DFT results

HSE06 hybrid DFT run on TiZr₂MnS₆ [R3] finished: calculated minimum direct energy gap = 0.60 eV
HSE06 hybrid DFT run on La2CdCl8 [C2/m] finished: calculated minimum direct energy gap = 5.31 eV, calculated band gap including spin-orbit coupling = 5.14 eV